Simulation summary

ZrAuGa in Pnma, (110) surface, 5.2 Å film by PBEsol -> work function 4.37 eV
hexagonal InTi$_4$GeC$_2$(11$\bar{2}$0) surface in No. 187, t$_{film}$ = 4.6 Å by r2SCAN -> work function 3.59 eV
monoclinic MoV$_2$Nb$_8$(100) surface in No. 12, t$_{film}$ = 7.5 Å by PBEsol -> work function 4.05 eV
orthorhombic Rh$_2$Cr(010) surface in No. 63, t$_{film}$ = 13.7 Å by HSE12s (remark: doubtful: the cells may be in different spin or electronic states, so their differences needn't come from the stated change) -> work function 4.63 eV
rocksalt PuSb(001) surface, t$_{film}$ = 12.3 Å by optB86b-vdW -> work function 4.31 eV
VNi2Ga in I4/mmm, (100) surface, 5.9 Å film by MGGAC -> work function 4.72 eV
cubic AuPdCa$_2$(110) surface in No. 225, t$_{film}$ = 12.5 Å by HSE06 -> work function 2.81 eV
IrGe2 in Fm-3m, (110) surface, 12.5 Å film by r2SCAN -> work function 4.73 eV